First-principles data

r²SCAN gives zinc tantalate (P-3) an incompressibility of 149 GPa.
r2SCAN+rVV10 predicts that the (40-1) face of cadmium beryllium selenide (CdBe<sub>3</sub>Se<sub>4</sub>) (P2<sub>1</sub>) has a surface energy σ of 0.56 J/m^2.
r2SCAN+U predicts that aluminum vanadium oxide (Al<sub>2</sub>VO<sub>4</sub>) (P-4m2) has a computed smallest valence-to-conduction band separation at the same k-point of 1.51 eV.
r²SCAN gives cubic SrMoO3 (Pm-3m) a maximum magnetic moment on an individual atom of 0.78 μ_B, a net magnetization of 0.00 T, an abs((N_↑ − N_↓)/(N_↑ + N_↓)) at E<sub>F</sub> of 0.00 % and an energy advantage of parallel spin alignment over the best alternative arrangement of -96 meV per magnetic atom.